First-principles data

* ZrCo₂Zn (Fm3̄m): MVS D(E) averaged from about 0.4 eV below to about 0.4 eV above EF 0.499 states/eV per atom
* CaRhNiSi2 (I-4m2), (100) surface, 7.9 Å film: r2SCAN+rVV10 vacuum work function 4.14 eV
* Cu₂SbTe₃ (Cc): r²SCAN D(E) averaged from about 0.4 eV below to about 0.4 eV above EF 0.478 states/eV per atom
* KNaTlPO₄ (I4̄): MS0 V/N 16.0 Å3/atom
* Sc₄TiSb₅, (001) surface slab, slab thickness ca. 14 Å, Miller indices {100} referred to the underlying cubic lattice: v2-sregTM D(E) averaged from about 0.2 eV below to about 0.2 eV above EF 0.334 states/eV per atom
* LiFeHfTiO₆ (R3): MACE-MPA-0 (machine-learned potential) V/N 11.0 Å3/atom
* Ti3MoIr2 (Cmmm), (100) surface, 10.9 Å film: GGA-PBEsol surface energy 2.71 J/m2
* YPtAs (P6₃/mmc), hafnium substitutional on yttrium (site 1 of 2), substituted fraction x = 1/12: MS-B86bl (remark: doubtful: it includes the strain energy of another functional's geometry) substitutional energy 1.77 eV
* KTlO₂ (R3̄m), (112̄0) surface plane, t_film = 8.6 Å: mBEEF electron affinity χ 3.17 eV
* RuCo2Ni2 (C2/m): r²SCAN D(E) averaged from about 0.2 eV below to about 0.2 eV above EF 1.066 states/eV per atom, near-EF spin polarization -44.09 %, largest local spin magnetic moment μ_spin 1.954 Bohr magnetons
* Ga₄N₃As (Pm), neutral antisite gallium on the arsenic sublattice, supercell size: 32 atoms, reference: pure elements: vdW-DF3-opt1 (remark: doubtful: it includes the strain energy of another functional's geometry) E_f 0.64 eV
* HfTiMnRu (F4̄3m): GGA-PBEsol lattice parameter a 6.164 Å, ρ 10.84 g/cm³, average nearest-neighbor distance 2.669 Å, average distance from Hf to its 8 nearest neighbors 2.669 Å
* SrCu (R3̄m), (112̄0) surface plane, t_film = 4.3 Å: HSE calculated electronic band gap 0.00 eV
* SnGe₄CSi₂ (P1): r²SCAN transverse elastic wave velocity in the polycrystal 3.607 km s⁻¹, Debye characteristic temperature from elastic data 438.2 K
* Mg₂Y₃Ag (P4/mmm), (110) surface plane, t_film = 5.2 Å: BLYP (remark: doubtful: it includes the strain energy of another functional's geometry) surface energy 0.81 J/m2
* TaNiRh (C2): LDA (remark: doubtful: it includes the strain energy of another functional's geometry) ΔH_mix relative to TaRh₂ (Immm) and TaNi₂ (Immm) -27.66 meV/atom